We ran LDA on the (10-11) surface of Mg4YCu2 (R-3m) (4.1 Å film) and found that its work function is 3.58 eV.
When a (10-11) slab of hexagonal HfCu2 (P6/mmm, no. 191) (15.6 Å film) is calculated with optB86b-vdW, the work function is 4.37 eV.